Calculated properties

Q: What does HISS give for a near-interface O vacancy in the nitrided SiO2/4H-SiC system on the polar (0001) and (000-1) faces (2.3 Å into the amorphous SiO2 from interface 1, the Si face, (0001), of 4H-SiC against nitrided SiO2, total charge 0, reaction: among the atoms of Si-Si + HF, a step that breaks Si-Si and F-H and forms Si-H, Si-H and Si-F) (remark: one path at one site in one model; a more direct path may be much lower; not checked against measurements)?
A: The activation energy of the forward reaction is 1.59 eV and the activation energy of the reverse reaction is 1.55 eV.

Task: estimate the HISS result for an N vacancy near the SiO2/polar-Al0.25Ga0.75N interfaces (3.9 Å into the Al0.25Ga0.75N from interface 1, the metal face, (0001), of Al0.25Ga0.75N against SiO2, total charge +1, reaction: the N vacancy + H2 → 2 H on its cations) (remark: one path at one site in one model; the H2 is bound to the site; an end point may not be fully relaxed; the climb out of an intermediate well exceeds this barrier; more than one step, with one saddle converged; not checked against measurements).
Answer: activation energy of the forward reaction 0.05 eV

Task: estimate the HISS result for an O vacancy near the interface of SiO2 on Si0.75Ge0.25(001) strained to Si (5.7 Å into the amorphous SiO2 from interface 1, total charge 0, reaction: Si-Si + HF → Si-F + H-Si) (remark: one path at one site in one model; an end point may not be fully relaxed; the reactants have a lower arrangement; not checked against measurements).
Answer: activation energy of the forward reaction 1.35 eV and energy of the final state relative to the initial state -3.01 eV

Task: estimate the HISS result for the arsenic dangling bond backed by one indium and two gallium atoms in the vicinity of the Al2O3/In0.5Ga0.5As(110) interface (1.0 Å into the In0.5Ga0.5As from interface 1, the upper (110) face of In0.5Ga0.5As against Al2O3, total charge 0, reaction: among the atoms of As• + HCl, a step that breaks As-Ga, Al-O, Al-O, Al-O, Al-Cl and O-H and forms As-Cl, Ga-O, Al-O, Al-H, O-Al, Al-O and Al-H) (remark: one path at one site in one model; a more direct path may be much lower; may include a change elsewhere in the stack; the reactants have a lower arrangement; not checked against measurements).
Answer: activation energy of the forward reaction 2.81 eV

Q: What does HSE give for a Si3≡Si• dangling bond near the HfO2/Si(001) interface (0.7 Å into the Si from interface 2, the lower (001) face of Si against HfO2, total charge 0, reaction: Si-H + HF → Si-F + H2) (remark: one path at one site in one model; not checked against measurements)?
A: The activation energy of the forward reaction is 1.58 eV, the activation energy of the reverse reaction is 2.25 eV and the energy of the final state relative to the initial state is -0.68 eV.

Q: What does HISS give for an undercoordinated Si atom with three O neighbours near the interface in model 4 of SiO2 on Si(001) (3.3 Å into the amorphous SiO2 from interface 1, total charge 0, reaction: Si• + HF → Si-F + H) (remark: one path at one site in one model; the released atom ends up bonded, not free; the reactants have a lower arrangement; not checked against measurements)?
A: The activation energy of the forward reaction is 0.88 eV.